compound; space group; case; method; surface energy [J/m2]
Ca2RhIrO6; C2/m; (10-1) surface; r2SCAN; 1.10